DFT results

formula  space group  case  theory  remark  defect–defect interaction energy (negative if attractive) [eV]
Sc6Te5BrS6  Imm2, orthorhombic  middle one of the dopant pairs  HSE06  doubtful: it includes the strain energy of another functional's geometry  -0.021
Ta4Cr7Mo  C222_1, orthorhombic  middle one of the dopant pairs  MS2  doubtful: it includes the strain energy of another functional's geometry  -0.054
W8Ge2GaSi13  I4mm, tetragonal  near pair  PET-OMat-S (machine-learned potential)  -  0.082
Zr3PTe14  P1, triclinic  far configuration  r²SCAN+rVV10  doubtful: it includes the strain energy of another functional's geometry  -0.046
Sc4Al4SO11  P1  close pair  CHGNet 0.3.0 (machine-learned potential)  -  -0.361
Mg9Zr3Zn2Cu22  P31m, trigonal  far configuration  HSE06  doubtful: it includes the strain energy of another functional's geometry  -0.019
Ga8Al4As2BiSb9  Cm  far pair  r²SCAN+rVV10  doubtful: it includes the strain energy of another functional's geometry  -0.093
W4Ir4MnCo7  Cm, monoclinic  near pair  r²SCAN  doubtful: the reference from which the result counts may be unsound  0.194
Sc4InGaON5  Cm  far pair  LDA  doubtful: it includes the strain energy of another functional's geometry  0.196
Mg12B23C  C2/m, monoclinic  near pair  PET-MAD-S 1.6 (machine-learned potential)  -  0.636
Zr10Ti2PdIn3  P4mm, tetragonal  middle one of the dopant pairs  r²SCAN+SOC  doubtful: it includes the strain energy of another functional's geometry  -0.254
MgZn3Sn2SO7  Cm  middle pair  PET-MAD-S 1.6 (machine-learned potential)  -  -0.851
In6SnP4As2Sb  C2, monoclinic  middle one of the dopant pairs  CHGNet 0.3.0 (machine-learned potential)  doubtful: the cell, or its vacuum, may be too small for this result  -0.028
Ta9As2Te16  P1, triclinic  far configuration  rMS-RPBEl  doubtful: it includes the strain energy of another functional's geometry  0.364
Pt5Se7STe2  P-1, triclinic  near pair  vdW-DF2  doubtful: it includes the strain energy of another functional's geometry  -0.007
Ta3Mo3S5NSe6  -  sheet, middle pair  SevenNet-l3i5 (machine-learned potential)  doubtful: the cells may differ in a second way, such as a distortion that only some of them made, so their differences needn't come from the stated change  -0.531
Y7LuAsP3Te4  C2/m  far pair  HSE06  doubtful: it includes the strain energy of another functional's geometry  0.014
HfSc8Ge3N3  Cm, monoclinic  middle one of the dopant pairs  r²SCAN  doubtful: the reference from which the result counts may be unsound  0.273
Ta9MoNb2C6  P3m1, trigonal  middle one of the dopant pairs  HISS  doubtful: it includes the strain energy of another functional's geometry  -0.154
Rh8PbGe5Si2  P1, triclinic  near pair  HISS  doubtful: it includes the strain energy of another functional's geometry  -0.167
W2Mo2Si6GeC9  R3m, rhombohedral  middle one of the dopant pairs  HSE06  doubtful: it includes the strain energy of another functional's geometry  -3.099
Ti2TaNbAl10Hg2  Pmm2, orthorhombic  far configuration  HSE06  doubtful: it includes the strain energy of another functional's geometry  -0.816
Mo4MgAl19  C2  far pair  HSE06  doubtful: it includes the strain energy of another functional's geometry  0.104
Mg6W3O14N  Cm  close pair  PBE0  doubtful: it includes the strain energy of another functional's geometry  -2.611